DFT results

## trigonal MgBa2F6 (P-3m1)
PBE results
electron effective mass m*: 0.50 m0

## spinel CdAl2Se4
PBEsol results
electron effective mass m*: 0.09 m0